Simulation summary

| formula | symmetry | theory | volume [Å³/atom] |
|---|---|---|---|
| Hf6NO | R-3 | SevenNet-0 (machine-learned potential) | 17.5 |